DFT results

Pd5Au2Cu in I4/mmm
functional: GGA-PBEsol
lowest optical phonon at the zone centre (negative if imaginary): 64.17 cm⁻¹
resistivity from phonons at 300 K (in the basal plane): 5.080 μΩ cm
resistivity from phonons at 300 K (along c): 6.308 μΩ cm
electron-phonon coupling constant λ: 0.171
electrons' mean free path at 300 K: 19.22 nm

HP1-silicon(IV) sulfide, +2.4% uniaxial strain parallel to [010]
functional: HSE06+D3
lowest optical phonon at the zone centre (negative if imaginary): 76.89 cm⁻¹

CaLuZn in I4mm
functional: SevenNet-l3i5 (machine-learned potential)
lowest optical phonon at the zone centre (negative if imaginary): 88.40 cm⁻¹

Ru2BaBGe2 in P4/mmm
functional: GGA-PBEsol
lowest optical phonon at the zone centre (negative if imaginary): -95.74 cm⁻¹